First-principles data

crystal	symmetry	case	functional	remark	result
gas-phase Br-loss channel [MoBr(CO)2]⁺ → [Mo(CO)2]⁺ + Br	-	-	ωB97M-V//ωB97X-D3(BJ)	not checked against measurements; a ground state's spin is unsure	dissociation energy D_0 2.67 eV
GaN	P63mc	ordered alloy formed by replacing 1 out of every 6 Ga atoms with Sc, wurtzite, charge-neutral Ga5ScN6 supercell, space group P31m, uniaxial tension along [0001], other stress components relaxed	r²SCAN	-	Ga-N bond length (most elongated bond of this type) under a tensile strain of 12.5% 2.218 angstrom; Ga-N bond length (most elongated bond of this type) under a tensile strain of 13.9% 2.297 angstrom; Ga-N bond length (most elongated bond of this type) under a tensile strain of 14.5% 2.338 angstrom; Ga-N bond length (most elongated bond of this type) under a tensile strain of 15% 2.380 angstrom; Ga-N bond length (most elongated bond of this type) under a tensile strain of 15.3% 2.395 angstrom; Ga-N bond length (most elongated bond of this type) under a tensile strain of 15.6% 2.424 angstrom
cubic Y2O3	Ia-3	interstitial O next to interstitial O, in its lowest form at each charge	r²SCAN	not checked against measurements	(0/−2) defect level above the top of the valence band 1.08 eV; pressure coefficient of ε(0/-2) − E_V 11 meV/GPa; shift per unit pressure of the (0/-2) trap depth measured from the conduction band edge, E_C − E_T 17 meV/GPa
tetragonal GeO2	-	Ga replacing Ge (Ga(Ge)), defect charge -1, conc. 1E20 cm-3, w/o free-carrier scattering, directional avg.	PBEsol (partly with r2SCAN force constants) + T-matrix and Boltzmann transport	the same calculation in r2SCAN missed its lab check on dopants that give free carriers; the defect's scattering is probably a little low	κ_lat at room temperature with boundary scattering (L = 20 nm) 13.5 W/(m K); κ_lat at room temperature with boundary scattering (L = 100 nm) 24.1 W/(m K); κ_lat at room temperature with boundary scattering (L = 1000 nm) 36.1 W/(m K)
HfO2	P21/c	baddeleyite form with β = 100° and a < b < c, compressive strain applied along [010], remaining strain components free to relax	r²SCAN	past the first instability in r2SCAN	ΔV/V_0 at a compressive strain of 10% -3.0 %
CH2C(C)C on Ru(0001)	-	-	r2SCAN+rVV10//rev-vdW-DF2	the same calculation in rev-vdW-DF2 missed its lab check	energy of formation from CH4(g) and H2(g) 5.17 eV
reaction Ir(CH2CHCHCH2)(Cp)* + O* → Ir(cyclo[CCHCHCHCH])(CH2CHCHCH2)* + OH* on Ir(211)	-	-	RPBE//rev-vdW-DF2	this method puts whole depositions too far uphill	ΔE of reaction with adsorbates at infinite separation -1.73 eV
RuAl	Pm-3m	(201) surface, unreconstructed, vicinal to Al-ended (100), second lowest-energy edge termination in PBEsol at midway chemical potentials, whose least coordinated atom is Al with 8 neighbours, with 0.5 fewer Al atoms per period than the crystal and its terraces would have	GGA-PBEsol	not checked against measurements	work function 4.3 eV
(Mg, Ti)-codoped w-AlN with Mg on 12.5% and Ti on 12.5% of cation sites	-	zero pressure, one Al36Mg6Ti6N48 SQS, single-domain state	GGA-PBEsol	the same calculation in r2SCAN+rVV10 missed its lab check	d33 12.5 pm/V; d31 -4.6 pm/V; d15 -2.7 pm/V; d33,f piezo coefficient of a clamped thin film (c-axis direction) 8.21 pm/V
gaseous YBr2	-	name: yttrium dibromide	ωB97M-V without VV10//ωB97X-D3(BJ)	not checked against measurements	isotropic static electronic polarizability 19.0 Å³
gaseous MgF	-	-	ωB97M-V//PBE0-D3(BJ)	-	spin multiplicity of the ground state 2
formation of solid tungsten from WF6(g) and 3 H2(g) with release of 6 HF(g)	-	-	RPBE//rev-vdW-DF2	this method missed its lab check, putting depositions too far uphill	ΔE_el for the reaction 2.48 eV; thermodynamic driving force as ΔG of reaction at 200 °C, each gas at 1 bar 1.27 eV; thermodynamic driving force as ΔG of reaction at 300 °C, each gas at 1 bar 0.95 eV; thermodynamic driving force as ΔG of reaction at 400 °C, each gas at 1 bar 0.62 eV
gas-phase reaction Al(CH2CHCH2)(CH3)2 → AlH(CH3)2 + CH2CCH2	-	-	CCSD(T)//PBE0-D3(BJ)	the same calculation in ωB97M-V missed its lab check	reaction enthalpy Δ_rH at T = 298 K 168.9 kJ mol⁻¹
am-InGaZnO4	-	O atom (bonded to 1 In, 2 Ga and 1 Zn; 2.44 Å from the defect) at interstitial H (charge -1; as a hydroxyl; nearest metals Ga at 2.3 Å, Ga at 2.4 Å, Zn at 2.4 Å, In at 2.6 Å and Zn at 2.7 Å)	r²SCAN	not checked against measurements; a learned potential made the glass; it may ionize in a larger cell; metals trap two of the electrons, and in HSE06 such forms are almost never as stable as charge +1; includes a lasting rearrangement of the glass; without the cell's charged background, about 0.2 eV higher per unit of positive charge; with the core hole its sign may differ	initial-state O 1s binding energy relative to the average for oxygen in the defect-free film 0.02 eV; O 1s binding energy shift without final-state effects, relative to the same atom in the absence of the defect -0.24 eV
gas-phase reaction TiF3 → TiF2 + F	-	-	a collision-limit estimate on PBE0-D3(BJ)	not checked against measurements	upper-limit estimate of log10(k_∞ / s⁻¹) at T = 200 °C -49.2; upper-limit estimate of log10(k_∞ / s⁻¹) at T = 300 °C -37.7; upper-limit estimate of log10(k_∞ / s⁻¹) at T = 400 °C -29.5
elementary step SiClI2* → SiClI* + I* at the Co/Si-terminated (100) surface of CoSi	-	-	optB88-vdW//rev-vdW-DF2	not checked against measurements	ΔE of reaction with adsorbates at infinite separation 0.03 eV
β-Si3N4	P63/m	B on Si's site next to interstitial H, net spin 0 μB at charge 0 and 1 μB at charge -1, in a metastable form at charge 0	DD-r2SCAN	one charge is never the lowest (negative U)	acceptor ionization energy (0/−1) 5.24 eV; (0/−1) defect level below the bottom of the conduction band 1.71 eV
gaseous AlHF	-	name: fluorohydridoaluminium	PBE0-D3(BJ)//ωB97X-D3(BJ)	not checked against measurements	vertical IE 8.64 eV; vertical first electron affinity 0.95 eV; adiabatic electron affinity EA_ad 1.23 eV; vertical detachment energy of the anion 1.45 eV
wurtzite BeO	-	F replacing O (F(O))	HSE	the carriers may be the host's own; a further charge may be stable; this method missed its lab check	most positive thermodynamically stable charge state 1 e; minimum stable charge state -1 e
the fcc Cu(111) / about 20 Å of melt-quenched TaN / fcc Cu(111) junction	-	the lowest in energy of 3 small samples, listed from the bottom up, close-packed rows parallel, the two leads aligned	r²SCAN	a learned potential made the glass	lower copper net Bader charge per unit area -2.2 e/nm²; Bader charge transfer per unit area, TaN (positive when the TaN donates electrons) 4.8 e/nm²; electrons lost per unit area by the upper Cu (Bader analysis, negative if gained) -2.5 e/nm²
polar orthorhombic HfO2 (space group Pca2_1) with 3.12% of the cations replaced by Si and 3.12% by Sn	-	stress-free, Hf30SiSnO64 SQS supercell, one configuration	HSE	not checked against measurements	a-axis lattice constant 5.280 angstrom; b-axis length 5.017 angstrom; lattice parameter c 5.052 angstrom
polar Pca2₁ Hf0.5Zr0.5O2 containing Pb on 6.25% of cation sites together with compensating O-site vacancies on 3.12% of O sites	-	fully relaxed, one Hf15Zr15Pb2O62 special quasirandom structure (SQS), single-domain, x_1 along the long axis and x_3 along P, with P referenced to fluorite	HSE	not checked against measurements	stiffness tensor element c11 325 GPa; stiffness tensor element c22 353 GPa; stiffness tensor element c33 350 GPa; stiffness tensor element c23 112 GPa; stiffness tensor element c13 89 GPa; stiffness tensor element c12 115 GPa
a Si dangling bond (backed by three O) with added F near the interface of SiO2 on Si(001) (model 4)	-	3.8 Å into the amorphous SiO2 from interface 1	r²SCAN	one site in one model; shallow levels aren't counted; a lower structure may be missing	equilibrium charge state for any Fermi level position in the Si gap 0.00 e
a Si dangling bond (backed by two Si and one O) near the interface of Al2O3 on Si(001)	-	0.6 Å into the Si from interface 2, the lower (001) face of Si against Al2O3, total charge 0, reaction: Si• + H2O → Si-OH + H	r2SCAN+rVV10	one path at one site in one model; a route with other bond changes is lower; the released atom ends up bonded, not free; not checked against measurements	forward energy barrier 1.56 eV